First-principles data

Calculations on trigonal PtTiS2Se2 (P-3m1) (3 GPa) with HSE06+D3(BJ) yield a lowest optical-branch frequency at the BZ center (negative for an imaginary mode) of 55.61 cm^-1.
With PBEsol, we obtain for tetragonal NbLaS4 (I41/a) a lowest optical-branch frequency at the BZ center (negative for an imaginary mode) of 40.83 cm^-1.
Calculations on cubic Al2RhNi (Fm-3m) with HSE06 yield a lowest optical-branch frequency at the BZ center (negative for an imaginary mode) of 163.6 cm^-1.
Calculations on triclinic Ba3As2P4N8O6 (P-1) (uniaxial [001] strain of -1.2%) with r2SCAN yield a lowest optical-branch frequency at the BZ center (negative for an imaginary mode) of 59.34 cm^-1, a direction-averaged optical dielectric constant of 3.708 and a directionally averaged long-wavelength refractive index of 1.926.
With SevenNet-0 (machine-learned potential), we obtain for tetragonal Mo7V (P4/mmm) a lowest optical-branch frequency at the BZ center (negative for an imaginary mode) of -59.38 cm^-1.
With r2SCAN+rVV10, we obtain for trigonal ZrWS2Se2 (P3m1) (under biaxial strain of -0.8% in the (0001) plane) a lowest optical-branch frequency at the BZ center (negative for an imaginary mode) of 21.11 cm^-1.
Calculations on orthorhombic CoGe2 (Cmce) ((100)-plane biaxial strain: +3%, cell clamped out of plane) with PBEsol yield a lowest optical-branch frequency at the BZ center (negative for an imaginary mode) of 100.6 cm^-1.
With AM05, we obtain for cubic CuRuHf2 (Fm-3m) a lowest optical-branch frequency at the BZ center (negative for an imaginary mode) of 122.3 cm^-1.